Q: What does DFT (r2SCAN) give for L11 CuPt (R-3m) (remark: doubtful: it includes the strain energy of another functional's geometry)?
A: The energy of formation is -0.18 eV/atom.

Q: What does PET-OMAD-S (machine-learned potential) give for an atomically thin sheet of 1T-tin(IV) selenide (1 monolayer) (remark: doubtful: it includes the strain energy of another functional's geometry)?
A: The energy of formation is -0.33 eV/atom.

Q: What does DFT (PBE) give for monoclinic NiCo3Pd2O6 (C2/m)?
A: The energy of formation is -0.84 eV/atom.

Task: estimate the DFT (PBEsol) result for ScInO3 (R3c).
Answer: energy of formation -2.62 eV/atom

Task: estimate the SevenNet-0 (machine-learned potential) result for an atomically thin sheet of chromium phosphorus tetrasulfide.
Answer: energy of formation -0.46 eV/atom

Q: What does LAK give for orthorhombic MoW2O9 (Cmmm) (remark: doubtful: it includes the strain energy of another functional's geometry)?
A: The energy of formation is -2.25 eV/atom.

Task: estimate the DFT (PBE) result for monoclinic Pd2GeSi (P21/m).
Answer: energy of formation -0.49 eV/atom

Task: estimate the LAK result for monoclinic WTiO4 (Pc) (remark: doubtful: it includes the strain energy of another functional's geometry).
Answer: energy of formation -2.57 eV/atom